According to r²SCAN, W3MoC4(100) surface (Imm2) (slab thickness = 4.3 Å) has an average nearest-neighbor distance ⟨dNN⟩ of 2.078 angstrom, a film thickness t from the outermost nuclear positions of 2.720 angstrom and a shortest nearest-neighbor distance of 2.035 angstrom.
According to r²SCAN, the (001) surface of MoIr2 (I41/amd) (11.5 Å film) has an average nearest-neighbor distance ⟨dNN⟩ of 2.651 angstrom, a film thickness t from the outermost nuclear positions of 9.566 angstrom and a shortest nearest-neighbor distance of 2.624 angstrom.
At the GGA-PBEsol level, YAsS(010) surface (Pnma) (slab thickness = 9.4 Å) shows an average nearest-neighbor distance ⟨dNN⟩ of 2.645 angstrom, a film thickness t from the outermost nuclear positions of 7.673 angstrom and a shortest nearest-neighbor distance of 2.575 angstrom.
At the r²SCAN level, the (11-20) surface of BaSrZn2Sn2 (P-3m1) (9.2 Å film) shows an average nearest-neighbor distance ⟨dNN⟩ of 2.887 angstrom, a film thickness t from the outermost nuclear positions of 7.103 angstrom and a shortest nearest-neighbor distance of 2.599 angstrom.
At the HSE level, ScBiO3(100) surface (P2_1/c) (slab thickness = 13.0 Å) shows an average nearest-neighbor distance ⟨dNN⟩ of 2.058 angstrom, a film thickness t from the outermost nuclear positions of 11.50 angstrom and a shortest nearest-neighbor distance of 1.978 angstrom.
At the GGA-PBEsol level, a (110) film of NaBa2RuO6 (about 12 Å thick, with S for the outermost O) shows an average nearest-neighbor distance ⟨dNN⟩ of 2.102 angstrom, a vertical height h between the lowest and highest atoms of 12.95 angstrom and a distance from a substituted site to the nearest host atom in the film of 2.411 angstrom.
At the r²SCAN level, Ag2Cu7(100) surface (C2/m) (slab thickness = 10.4 Å) shows an average nearest-neighbor distance ⟨dNN⟩ of 2.519 angstrom, a film thickness t from the outermost nuclear positions of 8.570 angstrom and a shortest nearest-neighbor distance of 2.448 angstrom.
At the GGA-PBEsol level, the (101) surface of Ti3IrCo2 (P4/mmm) (8.4 Å film) shows an average nearest-neighbor distance ⟨dNN⟩ of 2.473 angstrom, a film thickness t from the outermost nuclear positions of 7.366 angstrom and a shortest nearest-neighbor distance of 2.347 angstrom.
At the r²SCAN level, MgPt3Ga3(0001) surface (R-3) (slab thickness = 11.5 Å) shows an average nearest-neighbor distance ⟨dNN⟩ of 2.512 angstrom, a film thickness t from the outermost nuclear positions of 10.53 angstrom and a shortest nearest-neighbor distance of 2.468 angstrom.
According to GGA-PBEsol, a (010)-oriented film of VNi2Ge (~8 Å thick, indexed on the ordered crystal's axes, outermost Ni replaced by Pd) has an average nearest-neighbor distance ⟨dNN⟩ of 2.393 angstrom, a vertical height h between the lowest and highest atoms of 6.195 angstrom and a distance from a substituted site to the nearest host atom in the film of 2.494 angstrom.
According to r²SCAN, the (10-11) surface of Pd4Ag (R-3m) (4.8 Å film) has an average nearest-neighbor distance ⟨dNN⟩ of 2.640 angstrom, a film thickness t from the outermost nuclear positions of 4.344 angstrom and a shortest nearest-neighbor distance of 2.599 angstrom.
According to r²SCAN, BaPdSi(001) surface (P2_13) (slab thickness = 10.0 Å) has an average nearest-neighbor distance ⟨dNN⟩ of 2.609 angstrom, a film thickness t from the outermost nuclear positions of 8.599 angstrom and a shortest nearest-neighbor distance of 2.315 angstrom.